Within r2SCAN+rVV10, the 180° ferroelectric domain wall parallel to (010) in the polar orthorhombic (Pca2_1) phase of Hf0.5Zr0.5O2 (with the tetragonal pattern reversed and the polar layers shifted by half a cell, cations ordered in planes that alternate along c, at -1% biaxial strain across the polar axis) (remark: not checked against measurements) is found to have a calculated band gap (of a single domain, on the supercell's k-mesh) of 4.53 eV, a calculated band gap (with the walls, on the supercell's k-mesh) of 4.20 eV, an E_VBM − E_VBM(single domain) of 0.20 eV and a conduction band offset relative to a single domain of -0.13 eV.
the rutile polymorph of TiO2 (epitaxial (001) film with 50% of the strain needed to match RuO2, P42/mnm symmetry) was studied in DD-PBE0 on r2SCAN+rVV10 geometries (remark: not checked against measurements), where its calculated band gap equals 3.01 eV.
layered hexagonal phase of AlN containing zinc at 16.7% and tantalum at 8.33% of the cation sites, constrained to stay flat (no applied stress, one SQS realization with cell contents Al36Zn8Ta4N48) was studied in HSE06 on r2SCAN+rVV10 geometries (remark: this method missed its lab check), where its calculated band gap (counting any defect levels) equals 1.77 eV.
Within DD-PBE0 on r2SCAN+rVV10 geometries, Ba3 Hf2 O7 in I4/mmm, #139 is found to have a calculated band gap of 5.66 eV.
Within HSE06 on r2SCAN+rVV10 geometries, tetragonal (P42/nmc) HfO2 with Y on 6.25% of the cation sites and F on 3.12% of the anion sites (stress-free, one quasi-random Hf30Y2O62F2 cell) (remark: not checked against measurements; the tetragonal cell is distorted, and is tetragonal only on average) is found to have a calculated band gap (counting any defect levels) of 6.21 eV.
polar orthorhombic Hf0.5Zr0.5O2 (space group Pca2_1) with 3.12% of the cations replaced by Al and 1.56% of the anions replaced by F (σ = 0, one Zr16Hf15AlO63F SQS supercell, coherent polarization reversal with polar/spacer layer exchange) was studied in HSE06 on r2SCAN+rVV10 geometries (remark: another path to the same state is lower), where its calculated band gap (at the transition state) equals 6.23 eV.
Ge-doped wurtzite Al0.75Sc0.25N with Ge on 12.5% of cation sites and charge-compensating vacancies on 4.17% of cation sites (no applied stress, one SQS realization with cell contents Al28Sc12Ge6N48) was studied in DFT (PBEsol) (remark: the same calculation in HSE06 missed its lab check), where its calculated band gap (counting any defect levels) equals 2.42 eV.
tetragonal (P42/nmc) Hf0.5Zr0.5O2 (stress-free, one quasi-random Hf16Zr16O64 cell) was studied in r2SCAN+rVV10, where its calculated band gap equals 4.83 eV.
Within HSE06 on r2SCAN+rVV10 geometries, magnesium- and silicon-codoped wurtzite AlN, with 8.33% and 8.33% of cation sites occupied, respectively ((0001) film, -3% biaxial strain, one Al40Mg4Si4N48 SQS) (remark: this method missed its lab check) is found to have a calculated band gap (counting any defect levels) of 5.25 eV.
Si-doped wurtzite AlN with Si on 6.25% of cation sites and charge-compensating vacancies on 2.08% of cation sites (no applied stress, one SQS realization with cell contents Al44Si3N48) was studied in HSE06 hybrid DFT (remark: this method missed its lab check), where its calculated band gap (counting any defect levels) equals 4.04 eV.
wurtzite GaN with Zn on 4.17% of the cation sites and O on 4.17% of the anion sites (stress-free, one quasi-random Ga46Zn2N46O2 cell) was studied in HSE06 hybrid DFT (remark: this method missed its lab check), where its calculated band gap (counting any defect levels) equals 3.09 eV.
Within HSE06 on r2SCAN+rVV10 geometries, Sc-Ta co-doped Pbcn Hf0.5Zr0.5O2 (3.12 cat.% Sc, 3.12 cat.% Ta) (no applied stress, one SQS realization with cell contents Hf15Zr15ScTaO64) (remark: not checked against measurements) is found to have a calculated band gap (counting any defect levels) of 5.89 eV.
Within HSE06 on r2SCAN+rVV10 geometries, GaN (wurtzite), Er content 4.17% of cation sites (no applied stress, one SQS realization with cell contents Ga46Er2N48) (remark: this method missed its lab check; 4f levels left out) is found to have a calculated band gap (counting any defect levels) of 3.27 eV.
Within HSE06 on r2SCAN+rVV10 geometries, Al–Ge co-doped polar o-phase Hf0.5Zr0.5O2 (Pca2_1) with Al on 6.25% and Ge on 3.12% of cation sites, compensated by vacancies on 1.56% of O sites (stress-free, one Zr15Hf14Al2GeO63 SQS, most favourable unconstrained ferroelectric reversal path identified in a cell of 32 f.u.) is found to have a calculated band gap (at the transition state) of 5.15 eV.
rutile TiO2 ((001) film strained 25% of the way to the lattice of IrO2, space group P42/mnm) was studied in r2SCAN+rVV10 (remark: not checked against measurements), where its calculated band gap equals 2.21 eV.
t-phase ZrO2 (P42/nmc) with 6.25% Y (cation-site basis) and 1.56% compensating O vacancies (O-site basis) (0% biaxial strain relative to the polar phase's (001) plane, lowest-energy orientation for this phase, one Zr30Y2O63 SQS cell) was studied in HSE06 on r2SCAN+rVV10 geometries (remark: not checked against measurements), where its calculated band gap (counting any defect levels) equals 5.60 eV.
Pca21-phase HfO2 with Ta on 12.5% and vacancies on 3.12% of the cation sites, the vacancies compensating the dopant charge (σ = 0, one Hf27Ta4O64 SQS supercell, coherent polarization reversal with polar/spacer layer exchange) was studied in HSE06 on r2SCAN+rVV10 geometries, where its calculated band gap (at the transition state) equals 5.55 eV.
Y–Ga co-doped polar o-phase Hf0.5Zr0.5O2 (Pca2_1) with Y on 3.12% and Ga on 3.12% of cation sites, compensated by vacancies on 1.56% of O sites (no applied stress, one SQS realization with cell contents Hf15Zr15YGaO63) was studied in HSE06 hybrid DFT (remark: not checked against measurements), where its calculated band gap (counting any defect levels) equals 5.14 eV.
Al0.75Sc0.25N (wurtzite), Ga content 16.7% of cation sites ((0001) film, -1% biaxial strain, one Al28Sc12Ga8N48 SQS) was studied in r2SCAN meta-GGA (remark: the same calculation in HSE06 missed its lab check), where its calculated band gap (counting any defect levels) equals 4.06 eV.
polar orthorhombic ZrO2 (space group Pca2_1) with 3.12% of the cations replaced by Nb and 1.56% of the anions replaced by N (no applied stress, one SQS realization with cell contents Zr31NbO63N) was studied in HSE06 on r2SCAN+rVV10 geometries (remark: not checked against measurements), where its calculated band gap (counting any defect levels) equals 4.59 eV.
Pca2₁ ZrO2 with 6.25% Ce on the cation sites ((001) layer under equibiaxial strain of +1%, one Zr30Ce2O64 special quasi-random cell, domain-wall-free switching with interchange of spacer and polar sublayers) was studied in HSE06 on r2SCAN+rVV10 geometries, where its calculated band gap (at the transition state) equals 4.12 eV.
Y-doped wurtzite Zn0.67Mg0.33O with Y on 4.17% of cation sites and charge-compensating vacancies on 2.08% of cation sites (no applied stress, one SQS realization with cell contents Zn29Mg16Y2O48) was studied in HSE06 on r2SCAN+rVV10 geometries (remark: this method missed its lab check), where its calculated band gap (counting any defect levels) equals 3.13 eV.
the 180° polarization domain wall on (11-20) in wurtzite-structure GaP (armchair wall separating inversion domains) was studied in HSE06 on r2SCAN+rVV10 geometries (remark: not checked against measurements; small changes of the gap are unreliable), where its calculated band gap (of a single domain, on the supercell's k-mesh) equals 2.13 eV, its calculated band gap (with the walls, on the supercell's k-mesh) equals 2.14 eV, its E_VBM − E_VBM(single domain) equals -0.03 eV and its conduction band offset relative to a single domain equals -0.02 eV.
wurtzite AlN alloyed with Zn at 8.33% of the metal sites and O at 8.33% of the non-metal sites (stress-free, single Al44Zn4N44O4 special quasirandom structure, collective polarization reversal through the hexagonal-BN-like intermediate) was studied in HSE06 on r2SCAN+rVV10 geometries, where its calculated band gap (at the transition state) equals 4.30 eV.